First-principles data

Crystal	Space group	Theory	Remark	Result
CaFAt	P4/nmm	r²SCAN+D3(BJ)	-	atomic volume 25 Å³ per atom
Al4FeTi3	No. 123	PET-OMat-S (machine-learned potential)	without LO-TO splitting	maximum zone-center phonon frequency (no LO-TO splitting) 333 1/cm